First-principles data

| Crystal | Space group | System | Method | Remark | Result |
|---|---|---|---|---|---|
| Th₂NAsO | P1, no. 1 | - | GGA-PBEsol | - | harmonic mean of the directional hole effective masses 0.836 mₑ; arithmetic mean of the Voigt and Reuss shear moduli 72.94 GPa; isotropic Young's modulus in the Voigt–Reuss–Hill (VRH) scheme 185.9 GPa; highest Γ-point phonon frequency of the simulation cell 531.8 cm⁻¹; energy per atom referenced to the P3m1 atomic arrangement 0.182 meV/atom; Hill-averaged Poisson ratio 0.274 |
| F | Fmmm | at 2 GPa | rev-vdW-DF2 | doubtful | harmonic mean of the directional hole effective masses 2.369 mₑ |
| CuNCO | Cmcm, no. 63 | - | optB86b-vdW+U | - | harmonic mean of the directional hole effective masses 1.187 mₑ |
| silicon disulfide | I4/mcm, no. 140 | - | PBEsol+D3(BJ) | doubtful: it relaxed to a cell whose proportions differ from the given one's by over 8% | harmonic mean of the directional hole effective masses 1.387 mₑ |
| C₆H₁₀Cl₄N₄Pt | P1̄, no. 2 | under 2 GPa | HISS | doubtful | harmonic mean of the directional hole effective masses 2.844 mₑ |
| MgCl2 | - | sheet, +1% biaxial strain in its plane | HSE06 hybrid DFT | doubtful | harmonic mean of the directional hole effective masses 1.017 mₑ |
| InSiTe₃ | - | 2D slab, in-plane ε_xx = ε_yy = +3% | TASK | - | harmonic mean of the directional hole effective masses 0.438 mₑ |
| C4H6N2O4 | P-1 | at 2 GPa | DFT-LDA | doubtful | harmonic mean of the directional hole effective masses 3.081 mₑ |
| BaYBS₄ | C2/m, no. 12 | - | r2SCAN meta-GGA | - | harmonic mean of the directional hole effective masses 0.852 mₑ |
| Ba2CPNIBr | Pm | - | r2SCAN meta-GGA | doubtful | harmonic mean of the directional hole effective masses 2.038 mₑ |
| Mg₂Ti₂Ir₂InAl | P4̄m2, no. 115 | -1% (001) biaxial strain | LAK | - | harmonic mean of the directional hole effective masses 0.656 mₑ; median optical transition energy 2.827 eV |
| Na₂PdF₃Cl | Amm2, no. 38 | - | r2SCAN meta-GGA | doubtful | harmonic mean of the directional hole effective masses 1.145 mₑ |
| LaTlS₂ | R3̄m, no. 166 | with the lattice vectors of LaTlSe₂ | mBJ | - | harmonic mean of the directional hole effective masses 0.615 mₑ |
| C₅H₄F₂OS₂ | C2/c, no. 15 | +1.5% (100) biaxial strain | r2SCAN+rVV10 | doubtful | harmonic mean of the directional hole effective masses 3.469 mₑ |
| pentafluorophenylsilver | Cmcm, no. 63 | shear strain of +2.25% between the [001] and [100] directions | r2SCAN+D3(BJ) | - | harmonic mean of the directional hole effective masses 0.961 mₑ; energy relative to the unstrained structure 0.090 meV/atom; shear stress σ_s 0.086 GPa |
| Nb2Co2GaSb | I-42d | - | GGA-PBEsol | - | harmonic mean of the directional hole effective masses 0.503 mₑ |
| C₁₈H₁₄N₂S₄ | P2₁/c, no. 14 | - | mTASK | - | harmonic mean of the directional hole effective masses 5.015 mₑ |
| B₆NP₅ | Pmm2, no. 25 | - | GFN1-xTB (tight binding) | - | harmonic mean of the directional hole effective masses 0.279 mₑ; arithmetic mean of the Voigt and Reuss shear moduli 108.7 GPa; isotropic Young's modulus in the Voigt–Reuss–Hill (VRH) scheme 272.1 GPa; Hill-averaged Poisson ratio 0.252; empirically predicted hardness H_V 16.41 GPa |
| C4OS5 | Pc | - | DFT-LDA | - | harmonic mean of the directional hole effective masses 2.132 mₑ |
| C₂₀H₁₀N₂ | P1̄, no. 2 | under 6 GPa | r2SCAN+D4 | doubtful: the cell isn't fully relaxed | harmonic mean of the directional hole effective masses 2.048 mₑ |
| SrSc₂HfO₆ | R3̄, no. 148 | - | GGA-PBEsol | doubtful | harmonic mean of the directional hole effective masses 2.764 mₑ |
| CuGeF₄ | C2/c, no. 15 | - | HSE06 hybrid DFT | - | harmonic mean of the directional hole effective masses 2.749 mₑ; largest single-site spin moment (m_max) 0.824 μB |
| C₂F₃N | Cmc2₁, no. 36 | under 3 GPa | mBEEF | doubtful | harmonic mean of the directional hole effective masses 6.581 mₑ |
| MgPb₄SSe₄ | I4/m, no. 87 | under 3 GPa | r2SCAN meta-GGA | - | harmonic mean of the directional hole effective masses 0.201 mₑ |